Calculated properties

amorphous InGaZnO₄, In atom (neighbours O at 2.00, 2.05, 2.09 and 2.21 Å; nearest metal Zn at 2.96 Å; 2.36 Å from the defect) at an O vacancy (charge +2; the missing O was bonded to 3 In and 1 Zn; nearest metals In at 2.2 Å, Zn at 2.3 Å, In at 2.4 Å, In at 2.6 Å and Ga at 3.1 Å) | r²SCAN (remark: such values missed their lab check, which had only other elements; a learned potential made the glass) | ¹¹⁵In C_Q -395 MHz | electric field gradient asymmetry parameter 0.64
amorphous mixed oxide of indium, gallium and zinc in the atomic proportions 10:1:1, In atom (bonded to 5 O at 2.10 to 2.18 Å) (the highest in coupling of 3 such), quenched, defect-free, sample ID 2 | LAK on r2SCAN geometries (remark: such values missed their lab check, which had only other elements; a learned potential made the glass) | ¹¹⁵In C_Q 181 MHz
amorphous In2O3, In atom (bonded to 5 O; 2.68 Å from the defect) at interstitial H (charge -1; as a hydroxyl; nearest metals In at 2.7 Å, In at 2.8 Å, In at 2.9 Å, In at 3.0 Å and In at 3.1 Å) | LAK on r2SCAN geometries (remark: such values missed their lab check, which had only other elements; a learned potential made the glass; it may ionize in a larger cell; metals trap two of the electrons, and in HSE06 such forms are almost never as stable as charge +1) | ¹¹⁵In C_Q -270 MHz
amorphous mixed oxide of indium, gallium and zinc in the atomic proportions 4:2:3, In atom (bonded to 6 O; 3.41 Å from the defect) at an O vacancy holding one H (charge +1; as H on metal; the missing O was bonded to 2 In and 1 Ga; nearest metals Ga at 1.6 Å, In at 2.1 Å, In at 2.9 Å, In at 3.1 Å and Ga at 3.2 Å) | HSE06 on r2SCAN geometries (remark: such values missed their lab check, which had only other elements; a learned potential made the glass) | ¹¹⁵In C_Q 118 MHz
amorphous mixed oxide of indium, gallium and zinc in the atomic proportions 3:1:2, In atom (bonded to 5 O; 2.99 Å from the defect) at interstitial H (charge -1; as H on metal; nearest metals Ga at 1.8 Å, In at 1.8 Å, Zn at 2.9 Å, In at 3.0 Å and In at 3.3 Å) | r²SCAN (remark: such values missed their lab check, which had only other elements; a learned potential made the glass; usually not the lowest form at this charge) | ¹¹⁵In C_Q -281 MHz | electric field gradient asymmetry parameter 0.43
amorphous In-Ga-O with In:Ga = 3:1, In atom (bonded to 6 O; 2.93 Å from the defect) at interstitial H (charge +1; as a hydroxyl; nearest metals In at 2.4 Å, Ga at 2.6 Å, In at 2.7 Å, In at 2.9 Å and Ga at 3.2 Å) | r²SCAN (remark: such values missed their lab check, which had only other elements; a learned potential made the glass) | ¹¹⁵In C_Q 279 MHz | electric field gradient asymmetry parameter 0.43
amorphous In-Ga oxide (In:Ga = 1:2), In atom (bonded to 5 O; to 6 O without the defect; 2.30 Å from the defect) at an O vacancy (charge 0; the missing O was bonded to 2 In and 2 Ga; nearest metals Ga at 1.5 Å, In at 1.9 Å, In at 2.3 Å, Ga at 2.5 Å and Ga at 3.4 Å) | LAK on r2SCAN geometries (remark: such values missed their lab check, which had only other elements; a learned potential made the glass) | ¹¹⁵In C_Q 280 MHz
amorphous mixed oxide of indium, gallium and zinc in the atomic proportions 5:1:3, In atom (bonded to 6 O; 2.97 Å from the defect) at an O vacancy holding one H (charge -1; as H on metal; the missing O was bonded to 2 In, 1 Ga and 1 Zn; nearest metals Ga at 2.0 Å, In at 2.2 Å, In at 2.2 Å, Zn at 2.3 Å and In at 3.4 Å) | HSE06 on r2SCAN geometries (remark: such values missed their lab check, which had only other elements; a learned potential made the glass; it may ionize in a larger cell; metals trap two of the electrons, and in HSE06 such forms are almost never as stable as charge +1) | ¹¹⁵In C_Q 135 MHz